Simulation summary

We ran PBE on MgCu2-type SrAl2 in Fd-3m and found that its G_Hill is 37.49 GPa, its E_Hill is 89.22 GPa, its elastic stiffness coefficient c11 is 94.84 GPa, its elastic stiffness coefficient c12 is 24.49 GPa, its elastic stiffness coefficient c44 is 39.12 GPa and its Poisson's ratio νH in the Hill approximation is 0.190.

We ran rSCAN on cubic YAl3N4 in Pm-3m and found that its CBM effective mass is 0.27 m0.

When orthorhombic InGaAsSb in Pmm2 (+0.8% (100) biaxial strain) is calculated with PET-OMat-S (machine-learned potential), the cell volume per atom is 30 Å³ per atom.

We ran PBE on Pt2Ni2GeSi3 in Pm (+3.6% uniaxial strain along [001]) and found that its cell volume per atom is 14 Å³ per atom.

When trigonal CdZn3S2Se2 in P3m1 is calculated with PBE (remark: doubtful), the static dielectric constant is 11.

We ran PBEsol on monoclinic TiPt7Si5Ge3 in Pm and found that its calculated band-gap energy is 0.0 eV.

When Li5TiNAs2 in P4/mmm is calculated with r2SCAN, the elastic stiffness coefficient c33 is 224.8 GPa, the elastic stiffness coefficient c44 is 53.67 GPa, the Poisson's ratio νH in the Hill approximation is 0.184, the polycrystalline longitudinal sound velocity is 6.407 km s⁻¹, the transverse elastic wave velocity in the polycrystal is 3.988 km s⁻¹ and the elastic Debye temperature θD is 546.9 K.

When orthorhombic MnSiO4 in Cmmm (-0.5% (001) biaxial strain) is calculated with SevenNet-0 (machine-learned potential), the cell volume per atom is 9 Å³ per atom.

When Zn4SSe2Te in P3m1 is calculated with PET-MAD-S 1.6 (machine-learned potential) (remark: without LO-TO splitting), the highest phonon wavenumber at q = 0 (without LO–TO splitting) is 304 1/cm.

When B1 ErAs is calculated with WC, the total magnetic moment per atom is 1.4 μB/atom.

When β-MnB (in the ferromagnetic phase) is calculated with r2SCAN, the mean density of states in a window of roughly ±0.2 eV centred on EF is 0.210 states/eV per atom, the spin polarisation near the Fermi level is -21.19 % and the maximum local spin moment is 2.264 Bohr magnetons.

When monoclinic Mg2Zn3O5 in Cm (uniaxially strained by +1.5% along [100]) is calculated with LDA, the CBM effective mass is 0.25 m0.

We ran PBE on tetragonal Rb2Mg2SbBi in P4mm (uniaxially strained by +1% along [001]) and found that its lattice parameter along the a axis is 4.955 Å, its lattice constant c is 8.824 Å, its density is 4.219 g/cm³, its mean nearest-neighbour distance is 3.244 Å, its min. Sb–1NN distance is 2.973 Å and its longest Sb–neighbour distance in the first coordination sphere is 2.973 Å.

We ran LDA on trigonal Al3NPAs in P3m1 (uniaxially strained by +2.4% along [0001]) and found that its cell volume per atom is 17 Å³ per atom.

When delta-WN is calculated with r2SCAN+rVV10, the mean density of states in a window of roughly ±0.2 eV centred on EF is 0.480 states/eV per atom and the Fermi velocity averaged over the Fermi surface is 7.491 10⁵ m/s.

We ran PBE on RbCuF3 in Pm-3m and found that its cell volume per atom is 14 Å³ per atom.